Computed values

## bare Ru(0001) versus β-Si3N4(0001) with 6.0 OH and 6.0 NH per nm², initial uptake of tricarbonyl(trimethylenemethane)ruthenium after the inhibitor 3-hexyne (100 Pa; a full layer wherever it stays), precursor at 10 Pa
transition-state theory on rev-vdW-DF2//r2SCAN+rVV10 (no better than guessing on published processes) results
remark: this method missed its lab check on sticking probabilities; first steps on ideal surfaces, not a film's selectivity; the limits are for a further step that takes 1 s or no time; the slab has a lower form; this approach missed its lab check on selectivity; uptake on Ru(0001) is rough; uptake on hydroxylated Si3N4 may be too low
lower limit of log10 of the uptake rate on Ru(0001) over that on hydroxylated Si3N4 (250 °C): -8.4
lower limit of log10 of the uptake rate on Ru(0001) over that on hydroxylated Si3N4 (350 °C): -7.1
upper limit of log10 of the uptake rate on Ru(0001) over that on hydroxylated Si3N4 (250 °C): -5.9
upper limit of log10 of the uptake rate on Ru(0001) over that on hydroxylated Si3N4 (350 °C): -4.1